Calculated properties

formula & space group & system & theory & remark & result \\
\hline
zinc-blende GaAs & F-43m & Se on As's site next to a vacancy of Ga, charge -2, atom: Se with 3 Ga at 2.48 Å, part of the defect & PBEsol ΔSCF on r²SCAN geometries & such values missed their lab check, which had only other elements; one k-point can split like atoms by about 0.3 eV & Se 3d core-level binding energy shift relative to substitutional Se on the As site in charge state +1 -1.11 eV \\
sphalerite ZnSe & - & Sn at the Zn position (SnZn), charge 0, atom: Se with 3 Zn at 2.43 Å and 1 Sn at 2.82 Å, 2.8 Å from the defect & HSE06 ΔSCF on r²SCAN geometries & such values missed their lab check, which had only other elements & Se 3d XPS chemical shift relative to the defect-free host -0.46 eV \\
2H-MoS$_{2}$ & No. 194 & pair made of Se at the S position and a H interstitial (Se$_{\mathrm{S}}$–H$_{\mathrm{i}}$), 2H polytype, at the measured lattice, charge +1, atom: Se with 3 Mo at 2.53 Å and 7 S at 3.08 to 3.20 Å, part of the defect & HSE06 ΔSCF on r²SCAN geometries & such values missed their lab check, which had only other elements & Se 3d core-level binding energy shift relative to substitutional Se on the S site in charge state 0 0.43 eV \\